Calculated properties

| Crystal | Case | Method | Remark | Result |
|---|---|---|---|---|
| CH2N(CH2)CH2C(CH2)O* → CH2C(CH2)O* + CH2NCH2* on Cu(111) | - | rev-vdW-DF2 | - | C-N distance in the transition state (breaking bond) 2.20 Å; magnitude of the transition state's imaginary frequency (rigid slab) 285 cm-1; net Bader charge on the adsorbate in the transition state -0.93 e; zero-point correction to the forward barrier -0.13 eV |
| adsorbed C2 on Ni(111) | - | rev-vdW-DF2 | - | net Bader charge on the adsorbate -0.87 e; work function change on adsorption (one adsorbate per 0.85 nm²) 0.22 eV; highest harmonic wavenumber of the adsorbate 1398 cm-1 |
| gaseous CHF2I | name: difluoroiodomethane | ωB97X-D3(BJ) | - | H-C-I angle 109 degrees |
| gaseous AlH2(SH)⁻ | doublet, anion of: dihydrido(sulfanyl)aluminium | ωB97X-D3(BJ) | - | zero-point energy 0.568 eV; lowest harmonic wavenumber 179 cm-1; highest harmonic wavenumber 2749 cm-1 |
| a-InGaZnO4 (cooling rate 3 K/ps) | Ga atom (bonded to 4 O; 2.87 Å from the defect) at interstitial H (charge -1; as H on metal; nearest metals In at 1.8 Å, Ga at 2.7 Å, Zn at 2.9 Å, Ga at 2.9 Å and In at 2.9 Å) | r2SCAN meta-GGA | such values missed their lab check; a learned potential made the glass; usually not the lowest form at this charge; includes a lasting rearrangement of the glass | quadrupole coupling C_Q of ⁷¹Ga 10.9 MHz; field-gradient asymmetry η 0.59 |
| gas-phase dissociative ionization e⁻ + SiHMeCl → SiHMe⁺ + Cl + 2 e⁻ | - | PBE0-D3(BJ)//ωB97X-D3(BJ) | not checked against measurements | thermochemical threshold energy at 0 K 12.10 eV |
| a free-standing (101) film of 4 cation layers cut from tetragonal (P42/nmc) HfO2 | indexed on a 3.6 × 3.6 × 5.2 Å cell, bare | r2SCAN+rVV10 | not checked against measurements | mean bond length in cation layer 1 (counted from the surface, mean of both faces) 2.155 Å; mean bond length in cation layer 2 (counted from the surface, mean of both faces) 2.152 Å |
| amorphous In-W oxide (In:W = 5:1) | - | HSE06 hybrid DFT | a learned potential made the glass; not checked against measurements | mean electron effective mass 0.353 m_e |